Crystal; Case; Theory; Remark; Result
amorphous Ga-Zn oxide (Ga:Zn = 1:5); "Zn atom (neighbours O at 1.92, 1.94, 1.96 and 2.02 Å; nearest metal Ga at 2.70 Å; 2.36 Å from the defect) at interstitial H (charge 0; as H on metal; nearest metals Zn at 1.7 Å, Zn at 1.7 Å, Zn at 2.4 Å, Ga at 3.0 Å and Ga at 3.3 Å)"; LAK on r²SCAN geometries; "a learned potential made the glass; this form is never the stable one in HSE06"; "s-like net spin within the atom's PAW radius -0.002 electrons; l = 1 projected spin population in the atom's PAW augmentation sphere -0.003 electrons; net spin of d character in the atom's projector augmented-wave sphere 0.002 electrons"
amorphous InGaZnO4; "In atom (neighbours O at 2.13, 2.16, 2.17, 2.23, 2.26 and 2.36 Å; nearest metal Zn at 3.14 Å; 3.94 Å from the defect) at an O vacancy (charge +1; the missing O was bonded to 2 Ga and 1 Zn; nearest metals Ga at 1.7 Å, Ga at 1.8 Å, Zn at 2.0 Å, In at 3.7 Å and Zn at 3.8 Å)"; r2SCAN meta-GGA; "a learned potential made the glass; this form is never the stable one in HSE06"; "s-like net spin within the atom's PAW radius 0.009 electrons; l = 1 projected spin population in the atom's PAW augmentation sphere 0.006 electrons; net spin of d character in the atom's projector augmented-wave sphere 0.003 electrons"
amorphous gallium zinc oxide with an atomic Ga:Zn ratio of 2:1; "O atom (neighbours Ga at 1.86 Å (which has 4 O), Ga at 1.86 Å (4 O), Ga at 1.99 Å (4 O); 2.73 Å from the defect) at an O vacancy (charge +1; the missing O was bonded to 2 Ga and 1 Zn; nearest metals Zn at 1.6 Å, Ga at 1.7 Å, Ga at 3.1 Å, Ga at 3.3 Å and Ga at 3.3 Å)"; HSE06 on r²SCAN geometries; "a learned potential made the glass; this form is never the stable one in HSE06"; "s-like net spin within the atom's PAW radius 0.013 electrons; l = 1 projected spin population in the atom's PAW augmentation sphere 0.046 electrons"
amorphous indium zinc oxide with an atomic In:Zn ratio of 1:1; "O atom (neighbours Zn at 1.98 Å (which has 4 O), Zn at 2.02 Å (4 O), Zn at 2.13 Å (4 O), In at 2.15 Å (6 O); 2.47 Å from the defect) at interstitial H (charge 0; as H on metal; nearest metals Zn at 1.7 Å, In at 2.1 Å, Zn at 2.4 Å, Zn at 2.9 Å and In at 3.0 Å)"; HSE06 on r²SCAN geometries; "a learned potential made the glass; the structure isn't a minimum in HSE06; this form is never the stable one in HSE06"; "s-like net spin within the atom's PAW radius 0.004 electrons; l = 1 projected spin population in the atom's PAW augmentation sphere 0.103 electrons"
amorphous mixed oxide of indium, gallium and zinc in the atomic proportions 1:1:4; "O atom (neighbours Zn at 1.90 Å (which has 3 O), Zn at 1.97 Å (4 O), Zn at 1.98 Å (4 O), Zn at 2.25 Å (5 O); 2.46 Å from the defect) at interstitial H (charge 0; as H on metal; nearest metals Zn at 1.7 Å, In at 2.0 Å, Zn at 2.7 Å, In at 2.8 Å and Zn at 3.2 Å)"; HSE06 on r²SCAN geometries; "a learned potential made the glass; the structure isn't a minimum in HSE06; this form is never the stable one in HSE06"; "s-like net spin within the atom's PAW radius 0.003 electrons; l = 1 projected spin population in the atom's PAW augmentation sphere 0.155 electrons"
amorphous gallium zinc oxide with an atomic Ga:Zn ratio of 1:1; "O atom (neighbours Ga at 1.89 Å (which has 4 O), Ga at 1.91 Å (4 O), Zn at 1.99 Å (3 O), Zn at 2.18 Å (4 O); 3.34 Å from the defect) at an O vacancy (charge +1; the missing O was bonded to 2 Ga and 1 Zn; nearest metals Zn at 1.9 Å, Ga at 2.1 Å, Ga at 2.3 Å, Ga at 3.2 Å and Zn at 3.2 Å)"; r2SCAN meta-GGA; "a learned potential made the glass; it may ionize in a larger cell; this form is never the stable one in HSE06"; "s-like net spin within the atom's PAW radius 0.010 electrons; l = 1 projected spin population in the atom's PAW augmentation sphere 0.030 electrons"
amorphous indium zinc oxide with an atomic In:Zn ratio of 1:2; "H atom (neighbours Zn at 1.74 Å (which has 4 O), Zn at 1.79 Å (4 O), In at 2.30 Å (6 O); nearest O at 2.24 and 2.36 Å) with the most spin in its sphere at interstitial H (charge 0; as H on metal; nearest metals Zn at 1.7 Å, Zn at 1.8 Å, In at 2.3 Å, In at 2.7 Å and Zn at 3.5 Å)"; LAK on r²SCAN geometries; "a learned potential made the glass; this form is never the stable one in HSE06"; s-like net spin within the atom's PAW radius 0.197 electrons
amorphous In-Zn oxide (In:Zn = 1:5); "Zn atom (neighbours O at 1.90, 1.91 and 1.96 Å; H at 1.71 Å; nearest metal Zn at 3.01 Å; 1.71 Å from the defect) at an O vacancy holding two H (charge +1; as two H on metals; the missing O was bonded to 4 Zn; nearest metals Zn at 1.8 Å, Zn at 1.9 Å, Zn at 2.3 Å, Zn at 2.4 Å and Zn at 3.1 Å)"; LAK on r²SCAN geometries; "a learned potential made the glass; the structure isn't a minimum in HSE06; this form is never the stable one in HSE06"; "s-like net spin within the atom's PAW radius -0.003 electrons; l = 1 projected spin population in the atom's PAW augmentation sphere 0.020 electrons; net spin of d character in the atom's projector augmented-wave sphere 0.048 electrons"